Computed values

| Crystal | Symmetry | Case | Theory | Remark | low-frequency dielectric constant | experimental value |
|---|---|---|---|---|---|---|
| Na3OCl | Pm-3m, cubic | -2% biaxial strain in the (001) plane | LDA | - | 13.4 | - |
| double perovskite Ba2MgWO6 | Fm-3m | -4.5% uniaxial strain along [001] | GGA-PBE | - | 26.3 | unstrained Ba2MgWO6 (complex perovskite, Fm-3m): static permittivity = 19 (at microwave frequency) |
| Ga5P4As | R3m | - | GGA-PBE | doubtful | 13.4 | - |
| hexagonal La2O2S | P-3m1 | -1.2% biaxial strain in the (11-20) plane | GGA-PBEsol | - | 15.8 | - |